DFT results

PBEsol + Boltzmann transport with a constant mean free path gives Ni2BaP4 (space group I4/mmm) (structure optimized with r2SCAN) (remark: the same calculation in r2SCAN missed its lab check) a Hall carrier density at 295 K from the absolute value of the average Hall coefficient of 1.55 ×10²² cm⁻³ and a Hall-effect mobility at 295 K per nm of carrier mean free path of 2.19 cm² V⁻¹ s⁻¹.

DD-r²SCAN gives interstitial Ru in monoclinic HfO2 (space group P21/c) (in its lowest form at each charge) (remark: not checked against measurements) a (0/1+) charge transition level above the VBM of 4.48 eV, a pressure derivative of the (+1/0) level position above the valence-band maximum of 14 meV/GPa and a pressure coefficient of the (+1/0) transition level relative to the conduction band, as depth below the CBM of -6 meV/GPa.

HSE06 on r²SCAN+rVV10 geometries gives Hf0.5Zr0.5O2:Lu (Pca2₁, 12.5% cation-site substitution, 3.12% of O sites vacant for charge balance) (zero stress, single Hf14Zr14Lu4O62 SQS cell, homogeneous polarization switching with polar and spacer layers interchanged) a computed VBM–CBM gap (at the transition state) of 5.3 eV.

r²SCAN gives GaN (space group P63mc) (WZ, isotropic in-plane tensile strain in (0001), out-of-plane σ_zz = 0) an effective elastic constant of the slowest sound wave at a biaxial strain of 14% of 27.7 GPa.

unimolecular rate theory on r²SCAN-D4//PBE0-D3(BJ) gives gaseous SiClI3 (10 Pa diluted in 100 Pa N2) (remark: the same calculation in ωB97M-V missed its lab check on main-group rates) a log10 of the upper-bound overall first-order rate of one-step unimolecular decomposition in s⁻¹ at 100 °C of -20.1, a log10 of the upper-bound overall first-order rate of one-step unimolecular decomposition in s⁻¹ at 200 °C of -13.0, a log10 of the upper-bound overall first-order rate of one-step unimolecular decomposition in s⁻¹ at 300 °C of -8.4, a log10 of the upper-bound overall first-order rate of one-step unimolecular decomposition in s⁻¹ at 400 °C of -5.3 and a lower bound on decomposition temperature T_dec, defined by a total one-step unimolecular rate of 0.01 s⁻¹ of 565 °C.

CCSD(T)//ωB97X-D3(BJ) predicts that dissociative electron attachment to gas-phase Mo(CO)(N2) producing Mo(N2)⁻ and CO (remark: not checked against measurements; a ground state's spin is unsure) has a thermochemical threshold at 0 K of 0.30 eV.

DD-PBE0 on HSE06 geometries predicts that Zn on Si's site in β-Si3N4 (space group P63/m) (charge -1, spin 1/2, about Cs symmetry, nucleus: Si with 4 N at 1.72 to 1.74 Å, 1.74 Å from the atom with the most spin, mean of 2 alike) has an atomic spin population (Voronoi partitioning) of 0.005 electrons.

LDA predicts that perovskite-type SrTiO3 in which barium replaces 1 of the strontium atoms in 4 formula units ((110) film clamped to the lattice of SrRuO3, space group Pmm2, pseudocubic axes a ≤ b, single domain at 0 K and fixed strain) (remark: the same calculation in r2SCAN+rVV10 missed its lab check; functionals give different space groups; for one orientation of the dopants; seems to include a switch that may be irreversible; the cell is polar, so this may be a frozen ferroelectric's response; r2SCAN+rVV10 missed a lab check of how strain shifts anatase's soft mode; omits the quantum motion that keeps real SrTiO3 non-polar) has a through-thickness polarization induced by a 1 MV/cm field (polarity with the stronger response) of 38.70 μC cm⁻² and a stored energy density U (E = 1 MV/cm, out of plane, softer polarity) of 4.99 J/cm³.